{"formula": "reaction Al(CH3CH(CH2)CH3)2(Cp)* → Al(CH3CH(CH2)CH3)(Cp)* + CH3CH(CH2)CH3* on Al/Cu-terminated θ-CuAl2(101)", "xc": "harmonic transition-state theory on RPBE//rev-vdW-DF2", "remark": "the reactant is unbound in this method, so this means little", "log10 of the rate constant of the forward reaction in s⁻¹ at 200 °C": 6.3, "log10 of the rate constant of the forward reaction in s⁻¹ at 300 °C": 7.3, "log10 of the rate constant of the forward reaction in s⁻¹ at 400 °C": 8.0}
{"formula": "the reaction H2O2* → 2 OH* on Mo(110) precovered with 12.5 CO per nm²", "case": "1.12 nm² cell", "xc": "harmonic transition-state theory on RPBE//rev-vdW-DF2", "remark": "no saddle was found on the path; the reactant is unbound in this method, so this means little", "log10 of the rate constant of the forward reaction in s⁻¹ at 200 °C": 13.0, "log10 of the rate constant of the forward reaction in s⁻¹ at 300 °C": 13.1, "log10 of the rate constant of the forward reaction in s⁻¹ at 400 °C": 13.1}
{"formula": "NH(ads) → H(ads) + N(ads) on Ir(211) at 9.1 nm⁻² NH precoverage", "case": "lateral cell area: 1.09 nm²", "xc": "harmonic transition-state theory on rev-vdW-DF2", "remark": "this method missed its lab check on clean surfaces' barriers; the barrier may be too high, as the path starts above the reactants' lowest state; the layer rearranges into a higher form than its reference, and a lower one may exist", "log10 of the rate constant of the forward reaction in s⁻¹ at 200 °C": 2.7, "log10 of the rate constant of the forward reaction in s⁻¹ at 300 °C": 4.6, "log10 of the rate constant of the forward reaction in s⁻¹ at 400 °C": 6.0}
{"formula": "the reaction TiCpCl3* → Ti(cyclo[CCHCHCHCH])Cl3* + H* on Al-terminated Al3Ti(110) precovered with 5.0 C2H5 per nm²", "case": "1.4 nm² cell", "xc": "harmonic transition-state theory on rev-vdW-DF2", "remark": "this method missed its lab check on clean surfaces' barriers; the layer rearranges into a higher form than its reference, and a lower one may exist; may be too fast, as any rise to the separated fragments isn't counted", "log10 of the rate constant of the forward reaction in s⁻¹ at 200 °C": -11.5, "log10 of the rate constant of the forward reaction in s⁻¹ at 300 °C": -7.4, "log10 of the rate constant of the forward reaction in s⁻¹ at 400 °C": -4.5, "log10 of the reactive sticking probability at 300 °C, assuming no blocking by the layer": -21.0}
{"formula": "Rh(acac)(CO)(a) → Rh(acac)(a) + CO(a) at Rh(100)", "case": "acac: acetylacetonate", "xc": "harmonic transition-state theory on rev-vdW-DF2", "remark": "this method missed its lab check on barriers", "log10 of the rate constant of the forward reaction in s⁻¹ at 200 °C": 7.9, "log10 of the rate constant of the forward reaction in s⁻¹ at 300 °C": 8.8, "log10 of the rate constant of the forward reaction in s⁻¹ at 400 °C": 9.4, "base-10 logarithm of the per-site reverse rate constant in s⁻¹ at 300 °C and unit coverages": 9.7}
{"formula": "reaction CH3* → CH2* + H* on Si-terminated NiSi2(111) precovered with 5.2 CH3 per nm²", "case": "lateral cell area: 1.15 nm²", "xc": "harmonic transition-state theory on optB88-vdW//rev-vdW-DF2", "remark": "the same calculation in rev-vdW-DF2 missed its lab check on clean surfaces' barriers", "log10 of the rate constant of the forward reaction in s⁻¹ at 200 °C": -4.4, "log10 of the rate constant of the forward reaction in s⁻¹ at 300 °C": -1.4, "log10 of the rate constant of the forward reaction in s⁻¹ at 400 °C": 0.6, "base-10 logarithm of the per-site reverse rate constant in s⁻¹ at 300 °C and unit coverages": 5.7}
{"formula": "the reaction CH2NCCH* → CHCN* + CH2* on Al/Cu-terminated η2-CuAl(001) (axes b < c < a)", "xc": "harmonic transition-state theory on optB88-vdW//rev-vdW-DF2", "remark": "the same calculation in rev-vdW-DF2 missed its lab check on barriers", "log10 of the rate constant of the forward reaction in s⁻¹ at 200 °C": 2.2, "log10 of the rate constant of the forward reaction in s⁻¹ at 300 °C": 4.4, "log10 of the rate constant of the forward reaction in s⁻¹ at 400 °C": 5.9, "base-10 logarithm of the per-site reverse rate constant in s⁻¹ at 300 °C and unit coverages": -1.9, "log10 of the reactive sticking coefficient at 300 °C": 0.0}
{"formula": "reaction NiCp(NO)* → Ni(cyclo[CCHCHCHCH])(NO)* + H* on Ni-terminated δ-Ni2Si(100) (axes b < a < c) precovered with 4.8 I per nm²", "case": "lateral cell area: 1.05 nm²", "xc": "harmonic transition-state theory on RPBE//rev-vdW-DF2", "remark": "may be too fast, as any rise to the separated fragments isn't counted; the reactant is unbound in this method, so this means little", "log10 of the rate constant of the forward reaction in s⁻¹ at 200 °C": 2.4, "log10 of the rate constant of the forward reaction in s⁻¹ at 300 °C": 4.3, "log10 of the rate constant of the forward reaction in s⁻¹ at 400 °C": 5.6}